Calculated properties

With DFT (r2SCAN), we obtain for the Ta₂Sr₃O₈(11-3) surface (space group C2/c) a surface energy of 0.66 J/m2.

Calculations on SiAs₄Se₄ (space group P-3m1) with r2SCAN+D4, with independent particles yield a film's extinction coefficient k at 193 nm of 1.87 and a film's refractive index n at 193 nm of 1.01.

With DFT (r2SCAN), we obtain for Sc₈O₃N₂ (space group C2/m) (NSP calculation) a computed band gap of 0.00 eV.

Calculations on orthorhombic gadolinium scandate with DFT (r2SCAN) yield a free path beyond which half of the heat is carried at 300 K by the Boltzmann equation in r2SCAN of 57.0 nm and a share of the heat-carrying phonons' scattering that is by four-phonon collisions at 300 K by the Boltzmann equation in r2SCAN of 14.5 %.

With DFT (r2SCAN), we obtain for FeMnP₂ (space group Pmc2₁) a bulk modulus of 148 GPa.

Calculations on AlBa₃As₃ (space group Cmce) with hybrid DFT (HSE06) yield a computed band gap of 1.27 eV.

With DFT (r2SCAN), we obtain for MoTiB₂ (space group Amm2) a share of the positive part of the expansion at 300 K that modes with a negative Grüneisen parameter cancel, by r2SCAN of 0.00 %, a mean linear thermal expansion at 300 K in the full quasi-harmonic approximation by r2SCAN of 5.2 10⁻⁶/K and a thermal stress on silicon for each kelvin (from the expansion by r2SCAN) of 1.65 MPa/K.

Calculations on In₃CuSb₂Te₂ (space group P-4m2) with hybrid DFT (HSE06) yield a computed least direct gap of 0.49 eV.

With DFT (r2SCAN), we obtain for Rh₂KP₂ (space group I4/mmm) a plasma energy in r2SCAN of 3.51 eV, a resistivity at 300 K of a square wire 8 nm wide in r2SCAN of 27.1 μΩ cm, a phonon-limited resistivity at 77 K by Ziman's formula in r2SCAN of 2.38 μΩ cm, a Drude lifetime of the electrons at 300 K in r2SCAN of 20.0 fs, a rise of the phonon-limited resistivity with temperature at 300 K of 0.390 % per K and a ratio of the highest to the lowest resistivity by direction in r2SCAN of 20.76.

Calculations on SrGaBO₃F₂ (space group P-62c) with DFT (r2SCAN) yield a formation energy of -3.02 eV/atom.

With Boltzmann equation in r2SCAN, with Ga's mass set to 26, we obtain for Ga₂MgSiN₄ (space group Pmn2₁) (temperature: 300, grain: 20, mass of: Ga, mass: 26.0) a share of the lattice thermal conductivity that is tunnelling between modes at 300 K by the Boltzmann equation in r2SCAN, with one element's mass changed of 0.32 %, a share of the heat-carrying phonons' scattering that is by four-phonon collisions at 300 K by the Boltzmann equation in r2SCAN, with one element's mass changed of 2.0 %, a free path beyond which half of the heat is carried at 300 K by the Boltzmann equation in r2SCAN, with one element's mass changed of 290.9 nm, a lattice thermal conductivity along a at 300 K by the Boltzmann equation in r2SCAN, with one element's mass changed of 97.55 W/(m K), a lattice thermal conductivity along b at 300 K by the Boltzmann equation in r2SCAN, with one element's mass changed of 97.05 W/(m K) and a lattice thermal conductivity along c at 300 K by the Boltzmann equation in r2SCAN, with one element's mass changed of 104.68 W/(m K).

Calculations on the BiNbTi₂(112) surface (space group P4₂/mmc) with DFT (r2SCAN) yield a surface energy of 1.41 J/m2.